Calculated properties

We ran harmonic transition-state theory on RPBE//rev-vdW-DF2 on MoBr$_{2}$(ads) → MoBr(ads) + Br(ads) on the Mo(110) surface (remark: the barrier may be too low, as DFT didn't follow the whole path) and found that its base-10 logarithm of the forward reaction rate constant in s⁻¹ at 200 °C is 7.9, its base-10 logarithm of the forward reaction rate constant in s⁻¹ at 300 °C is 8.7, its base-10 logarithm of the forward reaction rate constant in s⁻¹ at 400 °C is 9.3 and its log10 of the site-normalized backward rate constant in s⁻¹ at unit coverages, 300 °C is 8.6.

When the dissociation step *CC(CF$_{3}$)O → *CF$_{3}$CO + *C on the (0001) facet of Ru is calculated with harmonic transition-state theory on optB88-vdW//rev-vdW-DF2 (remark: the same calculation in rev-vdW-DF2 missed its lab check on barriers), the base-10 logarithm of the forward reaction rate constant in s⁻¹ at 200 °C is 6.8, the base-10 logarithm of the forward reaction rate constant in s⁻¹ at 300 °C is 7.9, the base-10 logarithm of the forward reaction rate constant in s⁻¹ at 400 °C is 8.7 and the log10 of the site-normalized backward rate constant in s⁻¹ at unit coverages, 300 °C is 6.6.